DFT results

The In vacancy paired with a H interstitial in bixbyite In2O3 in Ia-3, no. 206 (charge -1, spin 1/2, on the In site with 6 O at a mean 2.19 Å, about C1 symmetry, nucleus: In with 6 O at 2.13 to 2.26 Å, 4.77 Å from the atom with the most spin) was studied in r²SCAN on HSE06 geometries (remark: this charge is never the stable one; the isotropic part lacks core polarization), where its isotropic ¹¹⁵In hyperfine coupling a equals -41.4 MHz and its axial ¹¹⁵In hyperfine coupling b (A∥ = a + 2b) equals 2.01 MHz.
Zn on the Ga site in monoclinic InGaZnO4 in P2/m, no. 10 (Ga and Zn ordered in rows, charge +1, spin 1, about Cs symmetry, nucleus: In with 6 O at 2.16 to 2.23 Å, 4.68 Å from the atom with the most spin) was studied in PBEsol on HSE06 geometries (remark: the isotropic part lacks core polarization), where its isotropic ¹¹⁵In hyperfine coupling a equals -16.2 MHz and its axial ¹¹⁵In hyperfine coupling b (A∥ = a + 2b) equals 0.29 MHz.